Calculated properties

At the r2SCAN+rVV10 level, Fm-3m Th(110) on 4H SiC(11-20), fit 3 shows a shortest film–substrate distance of 2.32 Å and an interfacial dipole energy of -1.80 eV.

According to r2SCAN+rVV10, a film of Y₂C(0001) [R3̄m] on ZrO₂(101) [P4₂/nmc] has a shortest film–substrate distance of 2.32 Å and an interfacial dipole energy of 1.15 eV.

According to r2SCAN+rVV10, a film of Lu(0001) [P6₃/mmc] on Ba₃Nb₂O₈(0001) [R3̄m] has a shortest film–substrate distance of 2.15 Å and an interfacial dipole energy of 2.88 eV.

At the r2SCAN+rVV10 level, a film of BaF₂(110) [Fm3̄m] on SiO₂(101̄1) [P3₂21], fit 2 shows a shortest film–substrate distance of 1.61 Å.

According to r2SCAN+rVV10, a film of TaN(100) [Fm3̄m] on BN(110) [F4̄3m] has a shortest film–substrate distance of 2.01 Å and an interfacial dipole energy of -2.45 eV.

According to r2SCAN+rVV10, a film of VRh₃(110) [Pm3̄m] on CdTe(110) [F4̄3m] has a shortest film–substrate distance of 2.60 Å and an interfacial dipole energy of -0.306 eV.

At the r2SCAN+rVV10 level, a film of Re(101̄0) [P6₃/mmc] on InGaP₂(001) [P4̄m2] [zincblende (100)] shows a shortest film–substrate distance of 2.34 Å and an interfacial dipole energy of 0.514 eV.

At the r2SCAN+rVV10 level, a film of Al(110) [Fm3̄m] on GaP(110) [F4̄3m] shows a shortest film–substrate distance of 2.39 Å and an interfacial dipole energy of -1.01 eV.

According to r2SCAN+rVV10, Fm-3m NbN(100) on Fm-3m BaS(100) has a shortest film–substrate distance of 2.90 Å and an interfacial dipole energy of 0.910 eV.

At the r2SCAN+rVV10 level, a film of HfGe₂(001) [Cmcm] on Nb₂O₅(100) [C2/c] shows a shortest film–substrate distance of 2.00 Å and an interfacial dipole energy of -0.762 eV.

At the r2SCAN+rVV10 level, P42/nmc Zn3P2(001) on F-43m InP(100) shows a shortest film–substrate distance of 2.17 Å.

At the r2SCAN+rVV10 level, Fm-3m HoAs(100) on R-3m CaCN2(01-12) shows a shortest film–substrate distance of 2.37 Å and an interfacial dipole energy of 1.32 eV.

According to r2SCAN+rVV10, a film of TaB₂(0001) [P6/mmm] on Sr₂NI(0001) [R3̄m] has a shortest film–substrate distance of 2.98 Å and an interfacial dipole energy of 1.01 eV.

According to r2SCAN+rVV10, a film of Co₂MnGe(110) [Fm3̄m] on InGaP₂(100) [P4̄m2] [zincblende (110)] has a shortest film–substrate distance of 2.17 Å and an interfacial dipole energy of 0.278 eV.

At the r2SCAN+rVV10 level, a film of LiZn(100) [Fd3̄m] on TiO₂(100) [P4₂/mnm] shows a shortest film–substrate distance of 1.79 Å and an interfacial dipole energy of -2.09 eV.

According to r2SCAN+rVV10, a film of Ba₂ZnN₂(001) [I4/mmm] on CuAlTe₂(001) [I4̄2d], fit 2 has a shortest film–substrate distance of 2.60 Å and an interfacial dipole energy of -3.18 eV.

According to r2SCAN+rVV10, P-6m2 ZrTe(11-20) on R-3m Sb2Te3(0001) has a shortest film–substrate distance of 2.85 Å and an interfacial dipole energy of -0.883 eV.

At the r2SCAN+rVV10 level, a film of ZrS(001) [P4/nmm] on LiCl(100) [Fm3̄m] shows a shortest film–substrate distance of 2.51 Å and an interfacial dipole energy of 0.744 eV.

According to r2SCAN+rVV10, a film of K(110) [Im3̄m] on BAs(110) [F4̄3m] has a shortest film–substrate distance of 3.05 Å and an interfacial dipole energy of -2.18 eV.

According to r2SCAN+rVV10, C2/m NbSb2(20-1) on P-1 HfZrO4(001) [baddeleyite (001)] has a shortest film–substrate distance of 2.07 Å and an interfacial dipole energy of 0.239 eV.

At the r2SCAN+rVV10 level, a film of Al(110) [Fm3̄m] on TlSbTe₂(101̄4) [R3̄m] shows a shortest film–substrate distance of 2.72 Å and an interfacial dipole energy of 0.171 eV.

At the r2SCAN+rVV10 level, a film of AlInP₂(100) [P4̄m2] [zincblende (110)] on SiO₂(100) [I4̄2d] shows a shortest film–substrate distance of 1.68 Å.

At the r2SCAN+rVV10 level, a film of HfN(100) [Fm3̄m] on BaSnF₆(101̄0) [R3̄] shows a shortest film–substrate distance of 1.95 Å and an interfacial dipole energy of -1.44 eV.

At the r2SCAN+rVV10 level, Pnma PtSi(101) on P-62m CaAgAs(10-10) shows a shortest film–substrate distance of 2.49 Å and an interfacial dipole energy of 1.41 eV.

According to r2SCAN+rVV10, a film of MoN(101̄0) [P6₃mc] on CaCN₂(011̄2) [R3̄m] has a shortest film–substrate distance of 2.14 Å and an interfacial dipole energy of 2.28 eV.

At the r2SCAN+rVV10 level, a film of Nb₃Sn(100) [Pm3̄n] on SiO₂(100) [I4̄2d] shows a shortest film–substrate distance of 1.95 Å.

According to r2SCAN+rVV10, Fm-3m GdSb(100) on I41/amd YVO4(110) has a shortest film–substrate distance of 2.25 Å and an interfacial dipole energy of -0.644 eV.

According to r2SCAN+rVV10, a film of TiCoSb(100) [F4̄3m] on Ba₂BiSbO₆(011̄2) [R3̄], fit 3 has a shortest film–substrate distance of 1.83 Å.

According to r2SCAN+rVV10, Fm-3m Pt(111) on P63/mmc Al5C3N(0001) has a shortest film–substrate distance of 2.21 Å and an interfacial dipole energy of 2.24 eV.

According to r2SCAN+rVV10, a film of CuSe₂(010) [Pnnm] on CaO(100) [Fm3̄m] has a shortest film–substrate distance of 3.03 Å and an interfacial dipole energy of 1.06 eV.

At the r2SCAN+rVV10 level, a film of Li(100) [Im3̄m] on NiSi₃P₄(102) [I4̄2m] shows a shortest film–substrate distance of 2.32 Å and an interfacial dipole energy of -2.13 eV.

According to r2SCAN+rVV10, a film of Mo(110) [Im3̄m] on BaSiO₃(001) [P2₁2₁2₁] has a shortest film–substrate distance of 2.14 Å and an interfacial dipole energy of 2.83 eV.